Within optPBE-vdW, K2PbBr4 in C2/m (remark: doubtful: it relaxed to a cell whose proportions differ from the given one's by over 8%) is found to have a polycrystalline transverse sound velocity of 1.282 km/s and an elastic-constant Debye temperature TD of 129.1 K.